First-principles data

Si0.5Ge0.5(100), with OH on each dimer's Si and H on its Ge, on alternate sides of the row, surface O atom (bonded to H and Si, and to B of the adsorbate; level with the adsorbate-free surface's top heavy atom) beside intact adsorbed BF3, coverage 0.82 per nm² by r2SCAN+rVV10 (remark: one random arrangement of the alloy) -> length of the O–H bond 0.97 Å, length of the O–Si bond 1.76 Å, d(O–B_ads) 1.61 Å
Al2O3 (amorphous, bare surface), surface O atom (bonded to H and 2 Al; donating an H bond to O; level with the adsorbate-free surface's top heavy atom) beside reacted acetic acid (split into C2H3O2 (on Al) and H (on O)), coverage 0.90 per nm² by r2SCAN+rVV10 (remark: one small patch, and a learned potential made the glass; other products may be lower) -> length of the O–H bond 1.02 Å, min. O-Al bond distance 1.80 Å, maximum O–Al bond length 1.87 Å, H···O distance of the donated hydrogen bond 1.58 Å
pristine W(110), O atom (bonded to H and O, and to W of the surface) of intact adsorbed H2O2, coverage 0.88 per nm² by r2SCAN+rVV10 (remark: at best metastable, as a reacted form is lower) -> length of the O–H bond 0.97 Å, interatomic distance between bonded O atoms 1.50 Å, adsorbate–surface O–W bond length 2.19 Å, height relative to the topmost heavy atom of the surface before adsorption 2.3 Å
wurtzite ZnO(10-10) fluorinated to 11.9 F/nm², O atom (bonded to H and C, and to Zn of the surface; donating an H bond to F) of intact adsorbed iPrOH, coverage 0.75 per nm² by r2SCAN+rVV10 (remark: the surface is metastable, as it has a lower form; a bond of the surface opens) -> length of the O–H bond 0.98 Å, length of the O–C bond 1.47 Å, adsorbate–surface O–Zn bond length 1.98 Å, H···F distance of the donated hydrogen bond 1.71 Å, height relative to the topmost heavy atom of the surface before adsorption 1.1 Å
amorphous InGaZnO4 with 6.9 OH per nm², surface O atom (bonded to H and Ga, and to Zr of the adsorbate; donating an H bond to O; 1.4 Å below the adsorbate-free surface's top heavy atom) beside the adsorbed product of the step O-Zr(NMe2)3* + H2O → O-Zr(NMe2)2(OH)* + HNMe2 (earlier: Zr(NMe2)4 binds at O-H and loses NMe2 as HNMe2), coverage 0.86 per nm² by r2SCAN+rVV10 (remark: one small patch, and a learned potential made the glass; the surface is metastable, as it has a lower form; the product may have lower forms) -> length of the O–H bond 0.97 Å, length of the O–Ga bond 2.01 Å, d(O–Zr_ads) 2.16 Å, H···O distance of the donated hydrogen bond 2.11 Å
amino-functionalized (001) facet of monoclinic-phase HfO2, carrying 3.8 NH2 bridges and 3.8 OH bridges per nm², O atom (bonded to H and O, and to Hf of the surface) of intact adsorbed H2O2, coverage 0.95 per nm² by r2SCAN+rVV10 (remark: the surface is metastable, as it has a lower form) -> length of the O–H bond 0.98 Å, interatomic distance between bonded O atoms 1.47 Å, adsorbate–surface O–Hf bond length 2.42 Å, height relative to the topmost heavy atom of the surface before adsorption 1.0 Å
GaN(10-10) surface with every topmost Ga capped by one OH and every topmost N by one H, surface O atom (bonded to H and Ga, and to Hf of the adsorbate; donating an H bond to O; level with the adsorbate-free surface's top heavy atom) beside reacted Hf(NMe2)4 (split into C6H18HfN3 (on O) and C2H7N (with H from the slab, with no bond to the surface)), coverage 1.01 per nm² by r2SCAN+rVV10 (remark: other products may be lower) -> length of the O–H bond 0.97 Å, length of the O–Ga bond 1.85 Å, d(O–Hf_ads) 2.39 Å, H···O distance of the donated hydrogen bond 2.29 Å
a-Ta2O5 functionalized with OH at 4.7 groups/nm², O atom (bonded to H and C; donating an H bond to O) of intact adsorbed acetic acid, coverage 0.79 per nm² by r2SCAN+rVV10 (remark: one small patch, and a learned potential made the glass; the surface is metastable, as it has a lower form; at best metastable, as a reacted form is lower) -> length of the O–H bond 1.00 Å, length of the O–C bond 1.31 Å, H···O distance of the donated hydrogen bond 1.68 Å, height relative to the topmost heavy atom of the surface before adsorption -1.6 Å
hexagonal La2O3 with a bare (0001) surface, surface O atom (bonded to H and 3 La; 0.4 Å above the adsorbate-free surface's top heavy atom) beside reacted acetylacetone (enol) (split into C5H7O2 (on La) and H (on O)), coverage 0.83 per nm² by r2SCAN+rVV10 (remark: other products may be lower) -> length of the O–H bond 0.96 Å, min. O-La bond distance 2.47 Å, maximum O–La bond length 2.62 Å
bare GaAs(110), O atom (in OH; bonded to H, and to Ga of the surface) of the adsorbed product of the step H2O → OH* + H* (H2O dissociates at a bond to H), coverage 0.74 per nm² by r2SCAN+rVV10 (remark: the product may have lower forms) -> length of the O–H bond 0.96 Å, adsorbate–surface O–Ga bond length 1.80 Å, height relative to the topmost heavy atom of the surface before adsorption 1.3 Å
hydroxylated β-Ga2O3(010), with 5.8 terminal OH and 5.8 bridging OH per nm², O atom (in C4H13N2OSn; bonded to H and Sn, and to Ga of the surface) of the adsorbed product of the step O-Sn(NMe2)3* + H2O → O-Sn(NMe2)2(OH)* + HNMe2 (earlier: Sn(NMe2)4 binds at O-H and loses NMe2 as HNMe2), coverage 0.73 per nm² by r2SCAN+rVV10 (remark: the product may have lower forms) -> length of the O–H bond 0.97 Å, length of the O–Sn bond 2.17 Å, adsorbate–surface O–Ga bond length 2.01 Å, height relative to the topmost heavy atom of the surface before adsorption -0.3 Å
pristine Co(0001), O atom (bonded to H and C) of intact adsorbed EtCOOH, coverage 1.19 per nm² by r2SCAN+rVV10 -> length of the O–H bond 1.00 Å, length of the O–C bond 1.31 Å, height relative to the topmost heavy atom of the surface before adsorption 3.1 Å